First-principles data

Calculations on the (10-10) rhombohedral Hf1 Mg1 Sc2 surface [R-3m] (d_slab = 3.7 Å) with HSE12 (remark: doubtful: a label or description may not fit the structure that was computed) yield a work function of 3.51 eV.